Q: What does MACE-MPA-0 (machine-learned potential) give for monoclinic NiAgRu<sub>6</sub> in P2/m?
A: The cell volume per atom is 14 A^3/atom.

Task: estimate the DFT-HSE06 result for monoclinic Sc<sub>6</sub>Zr<sub>3</sub>SO<sub>2</sub> in C2/m (+4.5% [001]/[010] shear strain).
Answer: computed band-gap energy 0.0 eV